PET-MAD-S 1.6 (machine-learned potential) run on Hg2SnGeAs4 (I-42m, #121) finished: formation energy = 0.0 eV/atom